Simulation summary

At the PBEsol level, orthorhombic Ti<sub>3</sub>BO(130) [Cmcm] shows a surface formation energy of 2.15 J/m2.
At the r2SCAN level, CuHfWS4 [Imm2] shows a ρ of 7.11 g/cm^3, a decomposition energy (negative if stable) of 125 meV/atom, an atomization energy per atom of 5.33 eV per atom and a density of states at the Fermi level of 0.07 per eV per atom.